DFT results

We ran BEEF-vdW on Sr2SnO4 [No. 138] (uniaxial strain ε = +1% along [001]) and found that its median energy of optical excitations is 8.116 eV, its energy difference ΔE with respect to the unstrained lattice is 0.607 meV/atom and its σ (uniaxial, tension positive) is 1.296 GPa.
When RhPdNi2Ge2 [No. 99] (uniaxial strain ε = +1.5% along [100]) is calculated with r²SCAN, the c lattice constant is 6.226 Å, the density is 9.877 g/cm³, the mean nearest-neighbor separation is 2.385 Å, the shortest Ge nearest-neighbour distance is 2.356 Å, the longest Ge–neighbour distance in the first coordination sphere is 2.614 Å and the mean lateral strain ε_lat is -0.581 %.